DFT results

## w-aluminum nitride, Cd$_\text{Al}$, charge 0, spin 1/2, about C3v symmetry, nucleus: Al with 4 N at 1.87 to 1.90 Å, 1.9 Å from the atom with the most spin, mean of 3 alike
r²SCAN on HSE06 geometries results
remark: the isotropic part lacks core polarization
isotropic component of the aluminum-27 hyperfine interaction: -19.8 MHz
²⁷Al dipolar hyperfine coupling b (A$_{∥}$ = a$_{iso}$ + 2b): 0.50 MHz

## nickel monosilicide in Pnma, suspended (010)-oriented film, 3 nm in thickness,, 18 layers of atoms, upper face decorated with ordered nitrogen adatoms at an areal density of 3.5 nm⁻²
r2SCAN results
remark: not checked against measurements
[E(slab + n N) − E(slab) − (n/2) E(N$_{2}$)]/n without ZPE: -1.14 eV

## Ga–N bond cleavage in Ga(OH)F(H$_{2}$O)-NHGa(OH)$_{2}$(H$_{2}$O) (a cluster model of GaN) by HF in aqueous solution, explicit solvation by 3 further H2O, 1 mol dm⁻³ etchant, mechanism in which the metal first coordinates the new ligand
ωB97M-V/SMD//B3LYP-D4 results
remark: this method missed its lab check; the metal has fewer neighbors than in many solids, so may react far more easily than its film; the metal may hold too few waters; ωB97M-V's barriers on metals are below measured ones; forms with a further bridge, which can be much lower, were left out
ΔE‡_elec(gas) contribution to ΔG‡ (25 °C): 78.5 kJ mol⁻¹
solvation contribution to the Gibbs free energy of activation (implicit solvent, 25 °C): -10.9 kJ mol⁻¹
ZPE contribution to ΔG‡ at 25 °C: -3.8 kJ mol⁻¹
thermal enthalpy part of the Gibbs energy barrier at 25 °C: 0.2 kJ mol⁻¹
entropy correction (-TΔS) to the Gibbs activation energy at 25 °C: -1.3 kJ mol⁻¹

## interstitial In near the interface of amorphous HfO2 on amorphous In3GaZn2O8, 1.0 Å into the amorphous HfO2 from interface 1, bonded to 4 O at charge +3, bonded to 1 In + 3 O at charge +1
HSE06 results
remark: one site in one model; a metastable level; includes a wider rearrangement of the stack; not converged with the cell's size; this method missed its lab check
thermodynamic charge-state transition energy (+2/+1) measured from the valence band top of amorphous HfO$_{2}$: 1.75 eV
(+2/+1) charge transition level below the CBM of amorphous HfO$_{2}$: 3.81 eV

## β-Si$_{3}$N$_{4}$(0001) (NH$_{2}$: 6.0 nm⁻², NH: 6.0 nm⁻²), band of the free N-H stretch of hydrogen-bonded NH2 bonded to Si (the higher in wavenumber of 2 such; one mode per cell) at the reacting site before the step N-H* + N-Hf(NH2)3* → (N)2Hf(NH2)2* + NH3 (earlier: HfCl4 binds at N-H and loses Cl as HCl, then NH3 replaces the grafted group's Cl with NH2, releasing HCl (three times)), simulation cell of 1.5 nm²
PBEsol results
average interatomic distance in the bonds that stretch: 1.023 Å

## Br-substituted, OH-terminated amorphous Al$_{2}$O$_{3}$ (rearranged, 0.9 OH nm⁻² replaced), cell area 1.11 nm²
r²SCAN+rVV10 results
remark: a rebuilt layer, which a real surface needn't reach; one patch of a glass that a learned potential made
CBM of the slab's upper half vs. vacuum: -2.27 eV

## monoclinic hafnium oxide in P2$_{1}$/c, Nb$_\text{Hf}$–La$_\text{Hf}$ complex, charge +1, spin 1/2, about C1 symmetry, nucleus: Hf with 7 O at 2.00 to 2.42 Å, 2.2 Å from the atom with the most spin
r²SCAN on HSE06 geometries results
remark: the isotropic part lacks core polarization
Hf-177 isotropic HFCC: -21.1 MHz
¹⁷⁷Hf anisotropic hyperfine parameter b (A∥ = a + 2b): -0.99 MHz

## Ge(100)-2×1 with both atoms of every dimer capped by a single H, reaction Ge-H* + GaMe3 → Ge-GaMe2* + CH4 (ligand exchange on a hydrogen-ended surface), surface supercell of 1.28 nm²
transition-state theory on r²SCAN+rVV10 results
remark: not checked against measurements
log10 of the surface reaction rate constant in s⁻¹, starting from the adsorbed state, at 300 °C: 4.9
log10 of the surface reaction rate constant in s⁻¹, starting from the adsorbed state, at 400 °C: 6.0

## non-crystalline InGaZnO$_{4}$, O atom (bonded to 1 In and 2 Ga; 2.55 Å from the defect) at an O vacancy with one H 3.5 Å away (charge -1; as H on metal; the missing O was bonded to 3 In and 1 Ga; the metals nearest to the vacant site are In at 1.6 Å, In at 1.8 Å, In at 2.2 Å, Zn at 3.5 Å and Ga at 3.6 Å)
HSE06 on r²SCAN geometries results
remark: such values missed their lab check; a learned potential made the glass; metals trap two of the electrons, and in HSE06 such forms are almost never as stable as charge +1; the sign means little, as η is near 1
¹⁷O QCC (C_Q): 5.04 MHz

## interstitial H in amorphous In-Ti oxide (In:Ti = 5:1), Fermi level at the conduction band minimum, against ½H2
HISS results
remark: a learned potential made the glass; not checked against measurements; single trapped electrons weren't searched, and may be lower in hybrids; some of its traps are shallow in r2SCAN, and may ionise in a larger cell
σ of the defect formation energy E^f over all sampled sites for q = -1: 0.38 eV

## ScAl in Pm$\bar{3}$m, Pd$_\text{Sc}$
PBEsol on r²SCAN geometries results
remark: not checked against measurements; may not be converged with the cell's size
heat of solution of palladium (references: bulk Pd and bulk Sc): -0.48 eV

## amorphous SiO2 with 4.1 OH per nm², band of the bend of OH bonded to Si (the 2nd highest in wavenumber of 3 such; one mode per cell) at the reacting site after the step O-H* + SiMe3(NC4H8) → O-SiMe2(NC4H8)* + CH4, 1.5 nm² cell
r²SCAN+rVV10 results
remark: one small patch, and a learned potential made the glass; the product may have lower forms
weight of the assigned motion in the band: 58 %

## Mo-O bond-breaking step in wet etching of MoO$_{3}$ (modeled by the MoO$_{2}$(OH)-OMoO$_{2}$OH cluster) by liquid water, 1 further explicit water, in pure water, hydrolysis
LC-ωPBE-D3(BJ)/SMD//B3LYP-D4 results
remark: this method missed its lab check; the metal has fewer neighbors than in many solids, so may react far more easily than its film; the metal may hold too few waters; ωB97M-V's barriers on metals are below measured ones; forms with a further bridge, which can be much lower, were left out
largest free energy barrier at 25 °C measured from the reactants or any preceding minimum: 36.8 kJ mol⁻¹
log10 of the per-bond transition state theory rate in s⁻¹ at 25 °C in pure H2O: 6.3

## extra Sc atom in amorphous fluorosilicate glass (SiOF) with 7% F, q = +3 e, Fermi level in mid-gap, arithmetic mean over the global-minimum sites of the cells
HSE06 on r²SCAN geometries results
remark: not checked against measurements; the glass is a bond-switching model
solution energy relative to a free Sc atom: -2.30 eV

## TiN(111) terminated by a full NH layer at the next N lattice sites, reaction N-TiCl3* + NH → N-TiCl2(NH)* + Cl (ligand's substitution by a radical; following N-H* + TiCl4 → N-TiCl3* + HCl; the grafted Ti is bonded to one N and two NH of the surface), surface supercell of 0.93 nm²
RPBE//r²SCAN+rVV10 results
remark: not checked against measurements
reaction energy from separated reactants to separated products: -0.62 eV

## Si$_{2}$H$_{6}$* → SiH$_{3}$SiH$_{2}$* + H* on Ir(211) already carrying 12.8 × 10¹⁴ F adatoms/cm², A = 1.09 nm²
harmonic transition-state theory on RPBE//rev-vdW-DF2 results
remark: the layer rearranges into a higher form than its reference, and a lower one may exist; the barrier may be too low, as DFT didn't follow the whole path; an earlier saddle may be higher
log10 γ (reaction probability per gas-phase collision with the surface, no blocking by the layer, 300 °C): -11.6